{"formula": "TiN(001)/a-HfO₂/TiN(001) MIM structure", "case": "Ti atom (bonded to 1 O at 2.05 Å and 5 N at 2.08 to 2.12 Å; bonded to the added O; 2.1 Å into the electrode from the electrode's outer plane) at O on N's site (in the electrode's outer plane) in a stack", "xc": "PBEsol ΔSCF on r2SCAN geometries", "remark": "atoms' shifts narrowly missed their lab check; one small model of the interface; the stack has a lower, rebuilt form", "Ti 2p3/2 BE (vs. EF, calibrated to one measured line) [eV]": 455.64, "Ti 2p CLS vs. the average BE in the defect-free electrode interior [eV]": 0.03, "initial-state Ti 2p CLS vs. the mean electrode-interior line without the defect [eV]": 0.09, "screening contribution to the Ti 2p binding-energy shift, referenced to the average inside the electrode of the defect-free stack [eV]": -0.06}